{"formula": "hydroxylated monoclinic HfO2(-111), with 2.3 terminal OH, 2.3 bridging OH and 2.3 H2O per nm²", "case": "surface Hf atom (bonded to 6 O, and to N of the adsorbate; 2.0 Å below the adsorbate-free surface's top heavy atom) beside intact adsorbed aniline, coverage 0.76 per nm²", "xc": "PBEsol ΔSCF on r2SCAN+rVV10 geometries", "remark": "its lab check passed, but had no case like this; its calibration, in a metal, may not carry over; less sure for a transition metal in a compound", "core-level Hf 4f7/2 binding energy (from the vacuum level of the adsorbate-free surface, calibrated to one measured line) [eV]": 20.67}